At the PBE0-D3(BJ) on a saddle from the learned potential OrbMol-v2 level, the gas-phase oxygen atom transfer reaction Co(CO)2(NO) + N2O → CoO(CO)2(NO) + N2 (remark: not checked against measurements; DFT didn't confirm this saddle; spin-contaminated; a far lower saddle may exist) shows a transition-state energy without ZPE or thermal corrections vs. the free reactants (singlet route, step 1 of 2) of 182.7 kJ mol⁻¹.